DFT results

compound	case	theory	remark	result
HfSiO4 in the amorphous state	reaction Hf-O + CH3OH → Hf-OCH3 + H-O of one molecule with one Hf-O bond, arithmetic mean across 3 typical bonds	rev-vdW-DF2 on r²SCAN+rVV10 geometries	barely checked against measurements; a learned potential made the glass; probably about 0.2 eV too low, to judge by coupled cluster on molecules; the search is unsure in glasses with a metal; at some sites the attacked bond doesn't fully break	E(TS) − E(free molecule) − E(empty glass) 1.55 eV
GeSe in the amorphous state	reaction Ge-Ge + CH3OH → Ge-OCH3 + H-Ge of one molecule with one Ge-Ge bond, attack on Ge bonded to 2 Se and 2 Ge at one representative 2.47 Å bond, displacing Ge bonded to 2 Se and 2 Ge at 91°, 102° and 151° to the breaking bond	PBE0-D3(BJ) on r²SCAN+rVV10 geometries	barely checked against measurements; a learned potential made the glass; probably about 0.2 eV too low, to judge by coupled cluster on molecules	E(TS) − E(free molecule) − E(empty glass) 2.08 eV; activation energy relative to the molecule's lowest-energy state next to the bond 2.77 eV